Calculated properties

TASK gives interstitial O near the interface of Al2O3 on cation-terminated In0.5Ga0.5As(001) (0.7 Å into the In0.5Ga0.5As from interface 2, the lower cation-terminated (001) face of In0.5Ga0.5As against Al2O3, bonded to 1 As + 1 In at charge +2, bonded to 1 Al + 1 Ga + 1 In at charge -2) (remark: one site in one model; includes a wider rearrangement of the stack; the defect moves or rebonds away from this site; a charge may be bound only by the small cell; its depth differs with its charge; the same calculation in HSE06 missed its lab check) an E(0/-2) − E$_{V}$, with E$_{V}$ of In$_{0.5}$Ga$_{0.5}$As of 0.31 eV. RPBE//rev-vdW-DF2 predicts that the decomposition of SiHCl$_{2}$* into SiCl$_{2}$* and H* over the Mo/Si-terminated (110) facet of MoSi$_{2}$ in its tetragonal phase (remark: not checked against measurements) has a reaction energy for separately adsorbed reactants and products of -0.12 eV. LAK on r2SCAN geometries gives an O atom (bonded to 1 In and 2 Ga at 1.83 to 2.18 Å) (the higher in coupling of 2 such) in amorphous In-Ga oxide (In:Ga = 1:2) (defect-free, quenched sample 8) (remark: such values missed their lab check; a learned potential made the glass) a NQCC C_Q for ¹⁷O of 5.88 MHz. dielectric-dependent r2SCAN hybrid on r2SCAN geometries gives C interstitial at a threading edge dislocation in AlN (aluminum nitride) [P6$_{3}$mc, no. 186] (Burgers vector 1/3⟨11-20⟩, line along [0001], glide plane (1-100), core structure: 4 ring, one defect per 10.0 Å of line) (remark: the same calculation in r2SCAN missed its lab check in Si; the clean core has a lower form, which was corrected for; the core shifts or is rebuilt, so it depends on the defects' spacing) a binding energy to the dislocation in charge state 0 (positive = attractive) of 4.68 eV. DD-PBE0 on HSE06 geometries predicts that a nearest-neighbor Ga$_\text{Hf}$–Ti$_\text{Hf}$ pair in HfZrO$_{4}$ (HZO) [Pc, no. 7] (polar orthorhombic phase, Hf and Zr in alternate (001) planes, charge 0, spin 1/2, about C1 symmetry, nucleus: Hf with 7 O at 2.10 to 2.28 Å, 3.5 Å from the atom with the most spin) (remark: hardly checked against measurements for such a metal; a lower, rearranged state exists; the isotropic part lacks core polarization) has an A$_{iso}$(¹⁷⁷Hf) of -13.5 MHz and an axial part (A∥ − A$_{iso}$)/2 of the ¹⁷⁷Hf hyperfine tensor of 0.38 MHz. HSE06 ΔSCF gives a Hf atom (bonded to 6 O at 1.91 to 2.20 Å; 6.0 Å from the defect's centre; 1.7 Å into the monoclinic HfO2 from the interface) at interstitial H (charge -1; 4.2 Å into the monoclinic HfO2 from the interface) in a stack of monoclinic HfO$_{2}$(001) slab supported on non-crystalline SiO$_{2}$ (remark: atoms' shifts narrowly missed their lab check; one small model of the interface; the frozen core made Hf's shifts 21% too large in test molecules) a defect-induced shift in the Hf 4f binding energy of the same atom of -0.15 eV. rev-vdW-DF2 gives Al(CH$_{3}$)$_{2}$Cl(ads) on Al$_{3}$Ta(110) with Al termination and a precoverage of 17.2 Al/nm² (cell cross-section 1.4 nm^2) (remark: this method missed its lab check on clean surfaces) an adsorption energy E$_{ads}$ (negative = bound) of -0.92 eV and a change in adsorption energy relative to the clean surface (positive = weaker binding) of 0.59 eV. HSE06 on r2SCAN geometries gives a Zn atom (bonded to 5 O; 3.72 Å from the defect) at an O vacancy with one H 3.4 Å away (charge -1; as H on metal; the missing O was bonded to 3 In and 1 Ga; the metals nearest to the vacant site are Ga at 1.5 Å, Zn at 1.9 Å, Ga at 2.2 Å, Zn at 3.2 Å and Ga at 3.3 Å) in amorphous InGaZnO4 (remark: such values missed their lab check; a learned potential made the glass; metals trap two of the electrons, and in HSE06 such forms are almost never as stable as charge +1) a ⁶⁷Zn NQCC (C_Q) of 4.2 MHz. r2SCAN meta-GGA gives Cd$_\text{Os}$ in OsAl [Pm$\bar{3}$m, no. 221] (remark: not checked against measurements) a solution energy of Cd relative to bulk Cd and bulk Os of 1.05 eV. BEEF-vdW on rescaled rev-vdW-DF2 geometries gives a single Zn-for-Ti substitution 1.1 Å under the mixed Si–Ti termination of Ti$_{5}$Si$_{3}$(0001) (structural relaxation displaces zinc from the site) (remark: the same calculation in rev-vdW-DF2 missed its lab check on pure metals) a ΔE$_{sub}$ (Zn from Zn(s), Ti to Ti(s)) of 1.74 eV and a ΔE$_{seg}$ (this site minus the equivalent site at 3.8 Å depth) of 0.12 eV. r2SCAN molecular dynamics gives the recoil ejection of AlBr2 from the surface of initially clean Al(111) surface with Br at a coverage of 4.8 × 10¹⁴ cm⁻² (kick along the outward normal to the group AlBr2 as a whole, which has 1 Al-Al and 1 Al-Br bonds to the surface and whose Al lies 0.98 Å below the highest atom, 0.83 nm² cell at 0 K, one trajectory after a recoil of 4.764 eV, the departing fragment being the kicked atoms with any ligands that hung on them, less any that have broken away) a sphere-projected magnetic moment of the leaving fragment at 23.44 fs of 0.00 Bohr magnetons, a sphere-projected magnetic moment of the leaving fragment at 50.71 fs of 0.00 Bohr magnetons, a sphere-projected magnetic moment of the leaving fragment at 77.98 fs of 0.00 Bohr magnetons, a sphere-projected magnetic moment of the leaving fragment at 105.25 fs of 0.00 Bohr magnetons, a sphere-projected magnetic moment of the leaving fragment at 144.21 fs of 0.00 Bohr magnetons and a sphere-projected magnetic moment of the leaving fragment at 194.86 fs of 0.00 Bohr magnetons. r2SCAN meta-GGA predicts that an H atom (neighbours Ga at 1.69 Å (which has 3 O), Ga at 1.70 Å (3 O); nearest O at 2.70 and 2.78 Å) at an O vacancy holding two H (charge +2; as one H on metal and a hydroxyl; the missing O was bonded to 2 Ga and 1 Zn; nearest metals Ga at 1.8 Å, Ga at 1.9 Å, Zn at 2.6 Å, Zn at 3.2 Å and Ga at 3.4 Å) in amorphous In-Ga-Zn oxide (In:Ga:Zn = 1:3:6) (remark: such values missed their lab check, which had only other elements; a learned potential made the glass) has a ²H quadrupole coupling constant C_Q of 0.075 MHz and a η (EFG) of 0.34. rev-vdW-DF2 gives solid Co(C10H16BN4)2 (C10H16BN4 has SMILES Cc1cc(C)n([BH2-]n2nc(C)cc2C)n1) (crystalline molecular solid, P21/c symmetry, primitive-cell Z = 4) a ⟨Co–N⟩ of 1.964 angstrom, a shortest intermolecular B···H distance of 2.77 angstrom, a closest approach of hydrogen atoms in different molecules of 2.16 angstrom, a shortest intermolecular C···H distance of 2.75 angstrom and a shortest intermolecular Co···C distance of 4.10 angstrom. r2SCAN meta-GGA predicts that phosphorus occupying an indium lattice site near the interface of Al$_{2}$O$_{3}$ on In-terminated InP(001) (interface 1, upper (001) surface of InP, cation-terminated, adjoining Al$_{2}$O$_{3}$: site 0.4 Å within InP, bonded to 3 O + 2 P) (remark: one site in one model; a charge may be bound only by the small cell; the same calculation in HSE06 missed its lab check) has a Hubbard U of the defect level, U_eff, with q = 0 as the middle charge state of 1.21 eV and a Hubbard U of the defect level, U_eff, with q = -1 as the middle charge state of -0.32 eV. rev-vdW-DF2 gives H in a subsurface interstice of ferromagnetic Ni(111) (most favorable subsurface site in the top 2.15 Å for the most weakly adsorbed atom at a coverage of 14.7 H atoms per nm² (7 per supercell), the rest left on the surface) a vibrational wavenumber of H in the frozen host (lowest of its three modes) of 765 cm-1, a H local vibrational mode (LVM) frequency, middle of three, host frozen of 826 cm-1 and a highest of the three H normal-mode frequencies in a rigid host of 878 cm-1. binary-encounter-Bethe (BEB) theory on G0W0 levels//ωB97X-D3(BJ) predicts that gaseous ZnEt(NHMe) (name: ethyl(methylamido)zinc) (remark: not checked against measurements) has a total electron impact ionisation cross-section at 70 eV of 14.8 Å², a total electron impact ionisation cross-section at 100 eV of 14.7 Å², a total electron impact ionisation cross-section at 200 eV of 12.2 Å², a total electron impact ionisation cross-section at 500 eV of 7.58 Å² and a total electron impact ionisation cross-section at 1000 eV of 4.75 Å². LDA on r2SCAN+rVV10 geometries predicts that a w-Al$_{0.67}$Sc$_{0.33}$N(0001) capacitor (W(110) electrodes, shorted, V = 0) (8 cation planes thick, ordered alloy with zigzag chains of the rarer cation, bcc W strained to fit the film, abrupt single-domain model, with 1/3 N removed for each outermost cation at its top interface, polarized away from the top interface) (remark: not checked against measurements) has an E$_{⊥}$ in the film (normal to the film plane, negative if opposing P) of 2.6 MV/cm. rev-vdW-DF2 predicts that the reaction Ta(CH3)3(NH2)Cl2* → Ta(CH3)3(NH)Cl2* + H* on N-terminated ε-TaN(10-11) (remark: this method missed its lab check; a bond is so stretched that an adsorbate may be little more than its pieces; a pose with a barely broken bond is lower) has a forward activation barrier from the adsorbed reactant of 2.09 eV. transition-state theory on RPBE with r2SCAN+rVV10's prefactor predicts that one Au adatom at the triangular-microfaceted B step of the Ir(111) surface (remark: the same calculation in r2SCAN+rVV10 missed its lab check on barriers) has a single-path rate of adatom descent at the step via the hopping mechanism at 25 °C of 7.8e+08 s⁻¹, a single-path rate of adatom descent at the step via the hopping mechanism at 100 °C of 3.4e+09 s⁻¹, a single-path rate of adatom descent at the step via the hopping mechanism at 250 °C of 1.8e+10 s⁻¹ and a single-path rate of adatom descent at the step via the hopping mechanism at 400 °C of 4.7e+10 s⁻¹. r2SCAN meta-GGA gives WC (tungsten carbide) [P$\bar{6}$m2, no. 187] (WC-type phase, uniaxially strained normal to (11$\bar{2}$0), no Poisson relaxation) (remark: not checked against measurements) a σ$_{ideal}$ (uniaxial strain, first true-stress peak) of 78.3 GPa, an engineering strain corresponding to the ideal tensile strength of 27 % and a ratio of theoretical strength to longitudinal modulus of 0.106. HSE06-D3(BJ)//r2SCAN+rVV10 predicts that the reaction Y* + F* + SiCl4(g) → YCl* + SiFCl3(g) at the added Y atom (originally bonded to 6 F) on (010) surface of YF$_{3}$ with one extra YF$_{3}$ unit (1.66 nm^2 surface supercell) (remark: not checked against measurements) has a reaction energy of ligand uptake of -0.47 eV. r2SCAN+rVV10//rev-vdW-DF2 predicts that the reaction Ru(hfac)2(CO)2* → Ru(CF3C(O)CC(CF3)O)(hfac)(CO)2* + H* on Ru(0001) precovered with 13.2 Al per nm² (1.59 nm² cell, hfac: hexafluoroacetylacetonate) (remark: the same calculation in rev-vdW-DF2 missed its lab check on clean surfaces' barriers; the barrier may be too high, as the path starts above the reactants' lowest state; the surface itself rearranges; the layer rearranges into a higher form than its reference, and a lower one may exist; the search may have missed a lower arrangement of the layer; the clean surface was searched harder than the layer) has a change in transition-state energy from the clean surface, with both energies relative to the gas of 1.59 eV. r2SCAN meta-GGA gives an O atom (bonded to 2 In and 2 Zn; 3.86 Å from the defect) at interstitial H (charge -1; as H on metal; nearest metals Zn at 1.9 Å, In at 1.9 Å, In at 2.1 Å, In at 3.1 Å and In at 3.2 Å) in amorphous oxide with a metal composition of In:Ga:Zn = 3:1:1 (remark: not checked against measurements; a learned potential made the glass; usually not the lowest form at this charge; includes a lasting rearrangement of the glass; without the cell's charged background, about 0.2 eV higher per unit of positive charge; with the core hole its sign may differ) an initial-state ΔBE(O 1s) vs. the O mean in the defect-free film of -0.32 eV and an initial-state oxygen 1s core-electron binding energy minus that of the same atom without the defect of -0.03 eV. r2SCAN meta-GGA predicts that Nb [Im-3m] (in shear on (112) along [11-1], other stresses relaxed) (remark: not checked against measurements; approximate; only a few wavevectors were tested) has an ideal strength (true stress, limited by elastic instability) of 12.1 GPa and an engineering shear strain γ at first instability of 30.2 %.